Computed values

half-Heusler RuVSb, interstitial H, in the growth regime where the defect forms most readily / r²SCAN with HSE06 band edges (remark: further charges may be stable) / formation energy in the +1 charge state with the Fermi level at the valence band maximum: 0.68 eV / formation energy in the -1 charge state with the Fermi level at the valence band maximum: 2.86 eV
NdFe4Sb12 in Im-3, (100) surface, ending in NdSb4 over 4 Sb / r2SCAN / work function Φ: 4.3 eV
Sr2CN2Cl2 in C2/m, Li at the Sr position / r²SCAN with HSE06 band edges (remark: further charges may be stable) / emission bandwidth at 300 K for electron capture by a center of charge 0: 0.60 eV
CuCsS4(0 1 1) slab in P2_12_12_1, Cs-terminated, with S beneath, from the bulk band edges / HSE06 / E_vac − E_CBM: 1.7 eV